First-principles data

hybrid DFT (HSE06) gives a (110)-oriented film of Sr2CaMg3 (slab thickness of about 9 Å, indexed in the ordered cell, Ca atoms nearest the surface replaced with Ba) a work function φ of 2.77 eV.
DFT (r2SCAN) predicts that the (001) facet of YScIr in Pnma (4.3 Å thin film) has a work function φ of 2.75 eV.